Calculated properties

PBEsol (partly with r²SCAN force constants) + T-matrix and Boltzmann transport gives Mn in an interstitial position in 3C-SiC (F4̄3m, cubic) (charge +1, no free-carrier scattering) (remark: the same calculation in r2SCAN missed its lab check on dopants that give free carriers; the defect's scattering is probably a little low; may not be converged in the phonon mesh) a concentration of defects at which the phonon thermal conductivity at room temperature falls by 10% of 7.2e+18 cm^-3 and a concentration of defects at which the phonon thermal conductivity at room temperature falls by 50% of 1e+20 cm^-3.